Compound & Case & Functional & Remark & XPS chemical shift ΔE$_b$ of the Ga 2p level relative to its mean in the defect-free film [eV] \\
\hline
am-InGaZnO$_4$ & Ga atom (neighbours O at 1.81, 1.82, 1.85 and 1.87 Å; nearest metal Zn at 2.86 Å), defect-free, quenched sample 5 & r2SCAN ΔSCF & not checked against measurements; a learned potential made the glass & -0.02 \\
am-Ga$_2$O$_3$ & Ga atom (neighbours O at 1.89, 1.92 and 1.97 Å; H at 1.55 Å; nearest metal Ga at 3.12 Å; 1.55 Å from the defect) at interstitial H (charge -1; as H on metal; nearest metals Ga at 1.6 Å, Ga at 2.4 Å, Ga at 2.6 Å, Ga at 2.9 Å and Ga at 2.9 Å) & r2SCAN ΔSCF & not checked against measurements; a learned potential made the glass; the structure isn't a minimum in HSE06; usually not the lowest form at this charge; without the cell's charged background, about 0.2 eV higher per unit of positive charge & -0.30 \\